DFT results

transition-state theory on r2SCAN+rVV10 (no better than guessing on published processes) gives the initial uptake of RuO4 after the inhibitor acetic acid (100 Pa; a full layer wherever it stays) on bare Cu(111) versus methylated amorphous SiO2 (a model of SiOCH), with 2.8 Si-CH3 and 1.4 OH per nm² (precursor at 10 Pa) (remark: this method missed its lab check on sticking probabilities; first steps on ideal surfaces, not a film's selectivity; one patch of a glass that a learned potential made; the limits are for a further step that takes 1 s or no time; the slab may have a lower form; this approach missed its lab check on selectivity; uptake on Cu(111) is rough; uptake on SiOCH may be too low) a lower limit of log_10[R_uptake(Cu(111))/R_uptake(SiOCH)] at 150 °C of 7.9, a lower limit of log_10[R_uptake(Cu(111))/R_uptake(SiOCH)] at 250 °C of 3.8, a lower limit of log_10[R_uptake(Cu(111))/R_uptake(SiOCH)] at 350 °C of 2.0, an orders of magnitude by which uptake on Cu(111) is faster than on SiOCH at 150 °C, upper limit of 12.5, an orders of magnitude by which uptake on Cu(111) is faster than on SiOCH at 250 °C, upper limit of 10.9 and an orders of magnitude by which uptake on Cu(111) is faster than on SiOCH at 350 °C, upper limit of 10.6.